## Ti3GaN (P4/mbm), (100) surface, 11.3 Å film
DFT-HSE06 results
work function: 2.57 eV

## ordered Cs₀.₇₅Na₀.₂₅Te (Immm, no. 71), (010) surface plane, slab thickness = 9.7 Å
WC results
work function: 3.10 eV

## Cu₂Ni₅Ti (I4/mmm, no. 139), (100) surface plane, slab thickness = 9.0 Å
r2SCAN+rVV10 results
work function: 4.71 eV

## Ag₄Al₃ (C2/m, no. 12), (110) surface plane, slab thickness = 8.3 Å
HSE12s results
work function: 4.21 eV

## WReTe4 (P-1), sheet, 1 layer
HSE06+D3(BJ) results
remark: doubtful
work function: 4.46 eV

## MoNbTi (P3m1, no. 156), (112̄0) surface plane, slab thickness = 11.2 Å
HSE03+SOC results
work function: 4.54 eV

## Al₂Au₂Zr (P4/nmm, no. 129), (100) surface plane, slab thickness = 6.1 Å
DFT-HSE06 results
work function: 4.40 eV

## Sr4Zn (I4/m), (101) surface, 11.2 Å film
BEEF-vdW results
work function: 2.64 eV